Computed values

At the r2SCAN level, ScTi8O6 [P2/m, #10] shows a V/N of 12.3 A^3/atom.
According to HSE06, Li2Ge2O5 [Ccc2] has a calculated minimum vertical gap between the valence and conduction bands of 5.50 eV.
According to r2SCAN+rVV10, a Rb2Na(10-12) slab [P63/mmc, #194] has a surface energy per unit area of 0.10 J/m².
According to PBEsol, CsZr3CoP2S2 [R-3m] has a V/N of 19.5 A^3/atom.
According to r2SCAN, a Cu24Al7As(100) slab [Pm-3m, #221] has a surface energy per unit area of 1.59 J/m².
At the r2SCAN level, a NiCuGe(10-12) slab [P63/mmc, #194] (spin polarization neglected) shows an E_vac − EF of 4.82 eV.
At the r2SCAN level, Sr2InRuO6 [P21/c, #14] shows a η_OER of 0.69 V, a ΔG(OH* → O*) of 1.56 eV, an OH* binding free energy ΔG_OH of 0.26 eV and an abs(ΔG_O* − ΔG_OH* − 1.6 eV) of 0.04 eV.
At the HSE06 level, Na2O2 [Cmce] shows a calculated E_gap of 4.45 eV.